Simulation summary

1. hydroxylated bixbyite In2O3(111), with 3.4 bridging OH per nm², surface In atom (bonded to 5 O, and to F of the adsorbate; 1.4 Å below the adsorbate-free surface's top heavy atom; one of 2 alike) beside reacted MoF6 (split into F5MoO (with O from the slab, on In) and F (on In)), coverage 0.56 per nm²: PBEsol ΔSCF on r²SCAN+rVV10 geometries (remark: its lab check passed, but had no case like this; its calibration, in a metal, may not carry over; other products may be lower) core-level In 3d5/2 binding energy (from the vacuum level of the adsorbate-free surface, calibrated to one measured line) 448.67 eV